Calculated properties

When the reaction Ge-Ge + H2 → Ge-H + H-Ge of one molecule with one Ge-Ge bond in amorphous GeSe network (at one 2.7 Å bond picked for a low transition state, with the attacked Ge bonded to 3 Se and 1 Ge, and the leaving Ge to 2 Se and 2 Ge at angles of 101°, 113° and 127° to the bond, at the transition state) is calculated with r2SCAN+rVV10 (remark: a learned potential made the glass; other bonds change too), the imaginary wavenumber with the rest of the glass held still is 102 cm-1, the distance from the attacked Ge to the leaving Ge is 4.37 Å, the distance from the attacked Ge to the molecule's attacking H is 2.33 Å, the distance from the molecule's attacking H to the transferred H is 0.76 Å and the distance from the leaving Ge to the transferred H is 2.47 Å.
We ran r2SCAN+rVV10 on the reaction Si-O + CH3OH → Si-OCH3 + H-O of one molecule with one Si-O bond in BPSG with an atomic ratio B:P:Si = 3:2:14 (modeled as Si28B6P4O75) (at one typical 1.62 Å bond of the attacked SiO4 unit, leaving O shared by 2 Si with a bond angle of 143°, transition-state values) (remark: the glass is a bond-switching model) and found that its imaginary wavenumber with the rest of the glass held still is 528 cm-1, its distance from the attacked Si to the leaving O is 1.91 Å, its distance from the attacked Si to the molecule's O is 1.78 Å, its distance from the molecule's O to the transferred H is 1.32 Å and its distance from the leaving O to the transferred H is 1.12 Å.